{"compound": "Ta2O5 (tantala)", "space_group": "Pbam, No. 55", "system": "neutral vacant oxygen site (Va(O)) (site 3 of 3), 28-atom cell, O-rich", "method": "DFT (r2SCAN)", "remark": "doubtful: it includes the strain energy of another functional's geometry", "defect formation enthalpy ΔHf [eV]": 6.52}
{"compound": "Pt3Al intermetallic", "space_group": "P4/mbm, No. 127", "system": "substitutional zinc on the platinum site (Zn(Pt)) (site 1 of 3), 4.17% Zn", "method": "revPBE", "near-Fermi-level density of states (DOS, window half-width ≈ 0.4 eV) [states/eV per atom]": 0.458}